{"formula": "SiI* + H* → HI* + Si* on an Si-terminated tetragonal-phase MoSi₂(112) slab", "xc": "RPBE//rev-vdW-DF2", "remark": "the surface itself rearranges; only an estimate, as no saddle converged", "energy barrier measured from the isolated adsorbed reactants [eV]": 1.40}
{"formula": "low-density a-InGaZnO₄ model with ρ = 5.53 g·cm⁻³", "case": "O atom (bonded to 1 In and 2 Ga; 1.97 Å from the defect) at interstitial H (charge -1; as a hydroxyl; nearest metals Ga at 2.3 Å, Ga at 2.4 Å, Ga at 3.0 Å, Ga at 3.0 Å and Ga at 3.1 Å)", "xc": "HSE06 on r2SCAN geometries", "remark": "such values missed their lab check; a learned potential made the glass; metals trap two of the electrons, and in HSE06 such forms are almost never as stable as charge +1; includes a lasting rearrangement of the glass", "C_Q (e²qQ/h) of ¹⁷O [MHz]": 4.56}